Simulation summary

MgYCa2S4 (P2/m) / r2SCAN / 450 nm reflectance 10 % / 550 nm reflectance 7 % / 633 nm reflectance 4 % / 650 nm reflectance 5 %
CaPdBi2 (P4/nmm) / r²SCAN+rVV10 / 450 nm reflectance 39 % / 550 nm reflectance 67 % / 633 nm reflectance 73 % / 650 nm reflectance 73 %
Fe2U3Ge7 (Cmmm) / r2SCAN / 450 nm reflectance 47 % / 550 nm reflectance 48 % / 633 nm reflectance 53 % / 650 nm reflectance 54 %
Bi4Au5Pd (I4) / r2SCAN / 450 nm reflectance 63 % / 550 nm reflectance 71 % / 633 nm reflectance 72 % / 650 nm reflectance 72 %
Bi2Zr3HfAs2 (P3m1) / r2SCAN / 450 nm reflectance 50 % / 550 nm reflectance 45 % / 633 nm reflectance 46 % / 650 nm reflectance 46 %
Ga2NiMn (P4/mmm) / r2SCAN / 450 nm reflectance 44 % / 550 nm reflectance 49 % / 633 nm reflectance 50 % / 650 nm reflectance 49 %
La6In5Ga (Cmmm) / r2SCAN / 450 nm reflectance 58 % / 550 nm reflectance 62 % / 633 nm reflectance 57 % / 650 nm reflectance 57 %
Mo5V4Hf (P4/mmm) / r2SCAN / 450 nm reflectance 56 % / 550 nm reflectance 60 % / 633 nm reflectance 60 % / 650 nm reflectance 60 %
AgPd9Ti2 (P4/mmm) / r2SCAN / 450 nm reflectance 64 % / 550 nm reflectance 63 % / 633 nm reflectance 67 % / 650 nm reflectance 67 %
AlZnSr (Pnma) / r2SCAN / 450 nm reflectance 51 % / 550 nm reflectance 63 % / 633 nm reflectance 60 % / 650 nm reflectance 59 %
GdB4 (P4/mbm) / r2SCAN / 450 nm reflectance 30 % / 550 nm reflectance 35 % / 633 nm reflectance 39 % / 650 nm reflectance 41 %
SmCd2 (P6/mmm) / r2SCAN / 450 nm reflectance 45 % / 550 nm reflectance 45 % / 633 nm reflectance 55 % / 650 nm reflectance 57 %
rutile-type osmium dioxide / r2SCAN / 450 nm reflectance 10 % / 550 nm reflectance 72 % / 633 nm reflectance 77 % / 650 nm reflectance 77 %
InBa3Sb2O9 (P-3m1) / r2SCAN / 450 nm reflectance 7 % / 550 nm reflectance 5 % / 633 nm reflectance 9 % / 650 nm reflectance 10 %
TiZr3 (Pmmn) / r2SCAN / 450 nm reflectance 62 % / 550 nm reflectance 64 % / 633 nm reflectance 62 % / 650 nm reflectance 61 %
CuSc3C2 (P63/mmc) / r2SCAN / 450 nm reflectance 54 % / 550 nm reflectance 62 % / 633 nm reflectance 62 % / 650 nm reflectance 62 %
Sr2RhIrIn4 (Amm2) / r2SCAN / 450 nm reflectance 45 % / 550 nm reflectance 49 % / 633 nm reflectance 55 % / 650 nm reflectance 57 %
BaCa2Cu2Ge2 (R-3m) / r2SCAN / 450 nm reflectance 50 % / 550 nm reflectance 45 % / 633 nm reflectance 46 % / 650 nm reflectance 46 %
SrScGe (P4/nmm) / r2SCAN / 450 nm reflectance 39 % / 550 nm reflectance 43 % / 633 nm reflectance 45 % / 650 nm reflectance 45 %
AuRhBa2N (P4/mmm) / r²SCAN+rVV10 / 450 nm reflectance 38 % / 550 nm reflectance 43 % / 633 nm reflectance 48 % / 650 nm reflectance 49 %
NiU6 (I4/mcm) / r2SCAN / 450 nm reflectance 65 % / 550 nm reflectance 67 % / 633 nm reflectance 70 % / 650 nm reflectance 70 %
Sn4PtPd3Ba2 (P-4m2) / r2SCAN / 450 nm reflectance 38 % / 550 nm reflectance 62 % / 633 nm reflectance 63 % / 650 nm reflectance 64 %
Ru2Sr3Ge7 (Cmmm) / r2SCAN / 450 nm reflectance 50 % / 550 nm reflectance 47 % / 633 nm reflectance 52 % / 650 nm reflectance 54 %
ZnHf4C3 (P63/mmc) / r2SCAN / 450 nm reflectance 40 % / 550 nm reflectance 35 % / 633 nm reflectance 44 % / 650 nm reflectance 47 %